Computed values

| Compound | Space group | Theory | Calculated band gap [eV] |
|---|---|---|---|
| Bi$_{5}$PdBa$_{8}$ | No. 82 | r²SCAN+rVV10 | 0.00 |
| PtCuS$_{2}$ | No. 53 | HSE | 0.00 |
| RhPt2Bi4 | C2/m | r²SCAN | 0.00 |
| CuHfF6 | Fm-3m | HSE | 4.31 |
| Hf$_{6}$GeBi$_{2}$ | No. 189 | r²SCAN | 0.00 |
| Mo$_{3}$W$_{2}$Nb | No. 65 | r²SCAN | 0.00 |
| AgPdO$_{5}$As | No. 15 | HSE | 0.72 |
| MnTl$_{2}$LiF$_{6}$ | No. 139 | r²SCAN+U | 1.80 |
| PaCa$_{2}$Tl$_{3}$Se$_{6}$ | No. 12 | r²SCAN+rVV10 | 1.36 |
| MoUIn$_{2}$O$_{8}$ | No. 65 | HSE | 1.23 |
| RbLiRuF6 | P312 | HSE | 2.56 |
| HfCs$_{2}$Cl$_{8}$ | No. 12 | HSE | 4.14 |